First-principles data

Calculations on orthorhombic TcW₂Ti (space group Pmma, no. 51) with r2SCAN yield a cell volume per atom of 15 Å³ per atom.
Calculations on monoclinic Na₂PO₃ (space group C2/m, no. 12) with r²SCAN+rVV10 yield a cell volume per atom of 13 Å³ per atom.
With r²SCAN+rVV10, we obtain for orthorhombic sodium trisulfide (space group Pnma, no. 62) a cell volume per atom of 21 Å³ per atom.
Measurements on GaSe (phase not stated) find a formation enthalpy of -35 kcal/mol (298 K, combustion calorimetry). With vdW-DF-cx, we obtain for orthorhombic gallium selenide (space group Pnnm, no. 58) a formation energy of -0.5 eV per atom.
With r2SCAN, we obtain for monoclinic Al₄BeTe₇ (space group C2, no. 5) an incompressibility of 33 GPa.
With r²SCAN+rVV10, we obtain for trigonal CaSi₂Se₂ (space group P-3m1, no. 164) a magnetization M of 0.0 μB/atom.
Calculations on the (02-21) surface of La2MgSiO6 (space group R-3) with r2SCAN yield an E_surf of 1.5 J m-2.
With DD-r²SCANH with spin-orbit coupling, we obtain for monoclinic ZnHgCuAgBr₆ (space group C2, no. 5) a computed energy gap of 2.6 eV.
With r2SCAN, we obtain for cubic WTa (space group Fd-3m, no. 227) (wavelength: 633, thickness: 10) a CIELAB chroma C*ab of 2, a solar absorptance of a flat surface of 36 %, a luminous transmittance in daylight (10 nm film) of 21 %, a width of the photon-energy range with indefinite permittivity of 0.00 eV and a difference in %R between polarizations (λ = 633 nm) of 0 points.
Calculations on Sr4PdH3O3 (space group I4mm) with r²SCAN+rVV10 yield an elastic shear modulus of 42 GPa and a modulus of elasticity of 107 GPa.
With r2SCAN, we obtain for CsRbHfWO3(BO3)2 (space group Pna21) a static k value of 26.
Calculations on monoclinic RuPrO₄ (space group P2₁/c, no. 14) with derived from displacements and Berry phases for the dielectric response (r²SCAN+U) yield an average frequency of the IR-active modes of 149 cm⁻¹.